Simulation summary

formula  space group  system  method  result
ordered Hf0.25Zr0.25Ti0.5SSe  C2/m, No. 12  at 1 GPa  HSE06+D3(BJ)  theoretical Eg 0.22 eV
La2Ni4Sb2CN  C2/m, No. 12  -  HSE06 hybrid DFT  volume per atom 16.4 Å³/atom
NaLuSe2  R-3m, No. 166  -  GGA-PBEsol  shear modulus (VRH average) 28.47 GPa; VRH-averaged elastic modulus E 70.04 GPa; elastic constant C11 96.68 GPa; elastic constant C12 24.16 GPa; elastic constant C13 23.03 GPa
InS  I4/mmm, No. 139  -  GGA-PBEsol  DOS near EF (about ±0.2 eV) 0.055 states/eV per atom
Ba2IrC6  Fm-3m, No. 225  -  MACE-MPA-0 (machine-learned potential)  volume per atom 13.4 Å³/atom
Ti3TaRu3Co  P4mm, No. 99  -  GGA-PBEsol  unit-cell parameter a 3.045 angstrom; unit cell dimension c 12.18 angstrom; D_calc 10.10 g cm⁻³; mean NN distance 2.622 angstrom
ordered Mg0.25Zn0.75O  Cm, No. 8  -  GGA-PBEsol  minimum optical phonon frequency ω_min at the Γ point (imaginary modes negative) 97.46 cm^-1
Ag2CdSiS2Se2  C2, No. 5  -  HSE06 hybrid DFT  average electron effective mass 0.18 m_e